First-principles data

formula & space group & case & theory & remark & calculated band gap [eV] \\
\hline
LaCu$_{2}$Ga$_{3}$ & #191 & - & HISS & - & 0.00 \\
LiRuF$_{6}$ & #149 & - & DD-RSH-CAM & - & 7.70 \\
Hf$_{2}$TiN$_{2}$ & #166 & - & r²SCAN+SOC & - & 0.00 \\
AuCuCl$_{6}$ & #148 & - & rev-vdW-DF2 & doubtful: the gap is so narrow that the bands may be crossed or inverted & 0.06 \\
Sn$_{7}$Se$_{2}$Te$_{5}$ & #12 & +1.5% [100]/[010] shear strain & PBEsol & - & 0.00 \\
Ga$_{2}$AlP$_{2}$As & #8 & - & HSE06 & - & 2.10 \\
NaMgP & #166 & - & r²SCANh & - & 2.53 \\
Pt$_{5}$Ga & #2 & - & HSE06 & - & 0.00 \\
tin monocarbide & #136 & uniaxial [001] strain of +0.5% & HSE06 & doubtful: the pseudopotential, basis or grid may have caused an error & 2.53 \\
Al$_{3}$PAs$_{2}$ & #156 & - & DD-r²SCANH & - & 2.25 \\
ordered In$_{0.5}$Ga$_{0.5}$As$_{0.5}$Sb$_{0.5}$ & #115 & - & SOGGA11-X & - & 1.64 \\
Zn$_{6}$SnO$_{8}$ & #225 & - & HSE06 & - & 2.91 \\